Computed values

When C3 Lu1 N6 Sc1 [R3] is calculated with r2SCAN, the hole mass (harmonic mean over directions) is 1.164 m_e, the shear modulus (Hill average) is 28.72 GPa, the Young's modulus (Hill average) is 75.53 GPa, the energy of mixing from Lu2C3N6 and Sc2C3N6 in the R32 structure is -0.087 meV/atom, the Poisson's ratio (Hill average) is 0.315 and the longitudinal speed of sound in a polycrystal is 5.456 km/s.
We ran LDA on Mo1 Te2 [P-6m2] and found that its hole mass (harmonic mean over directions) is 2.740 m_e.
We ran LDA on Al1 Bi2 O6 Sc1 [R3] (remark: doubtful) and found that its hole mass (harmonic mean over directions) is 2.043 m_e.
When Al1 Ga1 In1 P3 [Cc] is calculated with v2-sregTM, the hole mass (harmonic mean over directions) is 0.273 m_e.